When the (111) surface of Pt3Au in Pm-3m (6.9 Å film) is calculated with PBE (remark: doubtful), the mean density of states in a window of roughly ±0.2 eV centred on E_F is 1.361 states/eV per atom.